First-principles data

Task: estimate the r2SCAN+rVV10 result for a free-standing (-111) film of 6 cation layers cut from monoclinic (P21/c) HfO2 (bare, doped with 1 Ca for Hf and 1 O vacancy per 44 Å² cell, dopants in the second cation layer) (remark: not checked against measurements; includes a move of the O vacancy to the surface).
Answer: minimum distance r_min from Ca to the O vacancy site 4.82 Å